Computed values

Cu2SiS3 in Cc, No. 9, temperature: 300 by Boltzmann equation in PET-MAD, on a structure that the potential relaxed and DFT didn't => coherence fraction κ_C/κ_L at 300 K (MLIP, BTE) 6.53 %, τ_4ph⁻¹/τ_tot⁻¹ for heat-carrying phonons at T = 300 K (machine-learned potential, Boltzmann equation) 12.6 %, Λ at κ_cum/κ_L = 0.5 (MLP-based phonon BTE, 300 K) 68.5 nm, κ_ph(300 K) along a from Boltzmann transport with a machine-learned force field 3.23 W/(m·K), κ_ph,b (300 K, MLIP + BTE) 2.28 W/(m·K), κ_L along c at 300 K (MLIP-BTE) 3.11 W/(m·K) [measured: thermal conductivity = 1.2 W/(m K) (low-temperature allotrope, polycrystal, 298 K)]
Ag2InAlO4 in P-3m1, No. 164 by strained cells' levels (r2SCAN, without spin-orbit coupling) => hole deformation potential Ξ_h 3.5 eV
La2YO3 in P-3m1, No. 164 by r2SCAN meta-GGA => ΔE_f -3.08 eV atom⁻¹
K2AgTaTe4 in Fddd by r2SCAN+rVV10 => net spin moment 0.00 μ_B/atom